First-principles data

zinc-blende CdS (space group F-43m), P on S's site, in the growth that favours it most, with chemical potentials relative to the elements of -0.27 eV for P and -1.54 eV for S / r2SCAN with HSE06 band edges + a polaron self-interaction correction (remark: not checked against measurements) / formation energy (charge 0, Fermi level at VBM) 1.30 eV
IrPdB (space group Fdd2), r2SCAN structure, axes c < a < b / r2SCAN / average carrier speed at the Fermi level 3.82 ×10⁵ m/s
bare Mo(110) surface, surface Mo atom (bonded to 10 Mo, and to Cl of the adsorbate; level with the adsorbate-free surface's top heavy atom; one of 6 alike) beside reacted InCl3 (split into In (on Mo) and 3 × Cl (on Mo)), 0.89 nm⁻² coverage / RPBE ΔSCF on r2SCAN+rVV10 geometries (remark: its lab check passed, but had no case like this; other products may be lower) / Mo 3d5/2 BE (vs. E_F, one-point calibration to experiment) 227.71 eV / ΔBE(Mo 3d5/2) vs. the substrate peak -0.19 eV
aqueous equilibrium [LaF4(H2O)3]⁻ + F⁻ ⇌ [LaF5]²⁻ + 3 H2O / LC-ωPBE-D3(BJ)/SMD//B3LYP-D4 with no outer waters (remark: the same calculation in ωB97M-V/SMD missed its lab check; the method's mean absolute error on like measurements is 8.8 log units) / lg K for complex formation at 25 °C 12.0